V2RhGa (P4/mmm); PBEsol+SOC (remark: doubtful: it includes the strain energy of another functional's geometry); formation energy: -0.3 eV per atom
SrAgZnGa (No. 160); HSE; formation energy: -0.3 eV per atom
Rb2AsBr5 (I4mm); GGA-PBEsol; formation energy: -1.3 eV per atom
Na2SnZrTe4 (No. 10); GGA-PBEsol; formation energy: -0.8 eV per atom
Li5YO4 (C2/m); GGA-PBEsol; formation energy: -2.1 eV per atom
GdY5Ag4Al2 (No. 139); SevenNet-0 (machine-learned potential); formation energy: -0.4 eV per atom
W2SiGe (No. 10); LDA+SOC (remark: doubtful: it includes the strain energy of another functional's geometry); formation energy: 0.3 eV per atom
KNaLi2Be4Sb4 (No. 12); r²SCAN; formation energy: -0.3 eV per atom
Li2MgIn (Fm-3m); GGA-PBEsol; formation energy: -0.3 eV per atom
Ru5Ge (No. 10); HSE; formation energy: 0.1 eV per atom
SrLaAg2Sn2 (No. 164); GGA-PBEsol; formation energy: -0.6 eV per atom
Cu8SnSi (No. 83); RPA@r2SCAN; formation energy: 0.0 eV per atom